Computed values

4H-SiC [P6_3mc, No. 186], Mo_i, 4H polytype, charge +1, spin 1/2, about C3v symmetry, nucleus: Si with 4 C at 1.83 to 1.88 Å, 3.99 Å from the atom with the most spin, mean of 3 alike / PBEsol on HSE06 geometries (remark: the isotropic part lacks core polarization) / isotropic ²⁹Si hyperfine coupling a 1.11 MHz / axial ²⁹Si hyperfine coupling b (A∥ = a + 2b) -0.30 MHz
Si, Te_Si–Te_Si pair, charge +1, spin 1/2, about C3v symmetry, nucleus: Si with 3 Si at 2.33 to 2.35 Å and 1 Te at 2.57 Å, 4.88 Å from the atom with the most spin, mean of 3 alike / HSE06 hybrid DFT (remark: probably depends on the cell's size; the isotropic part lacks core polarization) / isotropic ²⁹Si hyperfine coupling a -1.91 MHz / axial ²⁹Si hyperfine coupling b (A∥ = a + 2b) -0.81 MHz